DFT results

r2SCAN molecular dynamics run on fluorinated monoclinic HfO2(-111), with 18.3 F per nm², after adding 6.1 HF per nm², one impact of a neutral 25 eV Ar atom, perpendicular impact on a slab at 0 K, lateral offsets of 1.12 Å from H lying 2.2 Å below the uppermost host atom and 0.58 Å from O lying 2.9 Å below it, depth negative above that atom (remark: one trajectory, not a mean) finished: depth of the incident particle at 307.7 fs = -1.22 Å
r2SCAN on HSE06 geometries run on sapphire (Al2O3), Ga–Ga complex (Ga_Al–Ga_Al), charge -1, spin 1/2, about C1 symmetry, nucleus: O with 3 Al at 1.81 to 1.92 Å and 1 Ga at 2.00 Å, 2.0 Å from the atom with the most spin (remark: this charge is never the stable one; in a test radical the isotropic part was over 25% off the all-electron value) finished: ¹⁷O isotropic hyperfine coupling constant = -167 MHz, anisotropic ¹⁷O hyperfine coupling constant b (A∥ = a + 2b) = -15.8 MHz